First-principles data

r²SCAN+rVV10 gives the (0001) facet of Sb$_{3}$Te$_{4}$ in R$\bar{3}$m an electron work function of 4.4 eV.

r2SCAN gives the (11$\bar{2}$0) facet of In$_{2}$SeS$_{2}$ in P6$_{1}$ a surface energy of 0.4 J/m^2.

r²SCAN+rVV10 gives Y$_{13}$Cd$_{2}$ in P$\bar{1}$ a crystallographic density D$_{x}$ of 4.93 g/cm^3, an energy relative to competing phases of 61 meV per atom, a cohesion energy of 3.99 eV/atom and a DOS at the Fermi level of 1.00 per eV per atom.

r2SCAN predicts that Mg$_{2}$OsCu$_{3}$ in R$\bar{3}$m has a ΔH$_{f}$ of 0.1 eV/atom.